First-principles data

We ran HISS on H interstitial near the amorphous ZrO2/amorphous Al2O3 interface (1.9 Å into the amorphous ZrO2 from interface 2, bonded to 1 O at charge +1, bonded to 2 Zr at charge -1) (remark: one site in one model; shallow levels aren't counted) and found that its stable charge with the Fermi level at the VBM of amorphous ZrO2 is 1 e and its stable charge with the Fermi level at the CBM of amorphous ZrO2 is -1 e.